Computed values

At the r2SCAN level, a tetragonal Ag4Pd5(1 0 0) slab (space group I4/mmm) (slab thickness = 16.8 Å) shows a density of states within about 0.2 eV of the Fermi level of 0.573 states/eV per atom.
At the PBEsol level, a tetragonal HfNb5Ta4(1 0 1) slab (space group P4/mmm) (slab thickness = 6.4 Å) shows a density of states within about 0.2 eV of the Fermi level of 1.251 states/eV per atom.
According to r2SCAN, the (11-20) surface of Mg2YAs2 (space group P-3m1) (10.7 Å film) has a density of states within about 0.2 eV of the Fermi level of 0.448 states/eV per atom.
According to HSE06, a trigonal C2Hf2NZr(11-20) slab (space group P3m1) (slab thickness = 8.1 Å) has a density of states within about 0.2 eV of the Fermi level of 0.159 states/eV per atom.
At the HSE06 level, a tetragonal Ni8Sb(0 0 1) slab (space group I4/mmm) (slab thickness = 5.4 Å) (remark: doubtful: the cells may be in different spin or electronic states, so their differences needn't come from the stated change) shows a density of states within about 0.2 eV of the Fermi level of 0.308 states/eV per atom, a spin polarisation near the Fermi level of 18.99 % and a largest spin moment on one atom of 0.970 μB.
According to vdW-DF3-opt2, a tetragonal Ga2NY4(0 0 1) slab (space group I4/mmm) (slab thickness = 22.3 Å) has a density of states within about 0.2 eV of the Fermi level of 0.511 states/eV per atom.
According to r2SCAN, a film with its surfaces parallel to the (100) planes of Au3In2Pd2 (thickness ≈ 9 Å, indices referred to the ordered cell, Sn substituted for the outermost Pd) (remark: doubtful) has a density of states within about 0.2 eV of the Fermi level of 0.383 states/eV per atom.
At the PBEsol level, a cubic AsMn2(1 1 0) slab (space group F-43m) (slab thickness = 3.9 Å) (remark: doubtful) shows a density of states within about 0.2 eV of the Fermi level of 0.871 states/eV per atom, a spin polarisation near the Fermi level of 9.48 % and a largest spin moment on one atom of 2.939 μB.
At the HSE06 level, a tetragonal Al4NiSc2Si2(1 0 1) slab (space group I4/mmm) (slab thickness = 7.8 Å) shows a density of states within about 0.2 eV of the Fermi level of 0.361 states/eV per atom.
According to HSE06, the (0001) surface of Pd3In (space group P63/mmc) (6.8 Å film) (remark: doubtful) has a density of states within about 0.2 eV of the Fermi level of 0.302 states/eV per atom.
According to PBEsol, the (110) surface of AgCuAu2Sn2 (space group Cmme) (10.6 Å film) has a density of states within about 0.2 eV of the Fermi level of 0.337 states/eV per atom.
According to r2SCAN, a hexagonal CCoZr(10-10) slab (space group P-62m) (slab thickness = 5.1 Å) has a density of states within about 0.2 eV of the Fermi level of 0.466 states/eV per atom and a largest spin moment on one atom of 1.664 μB.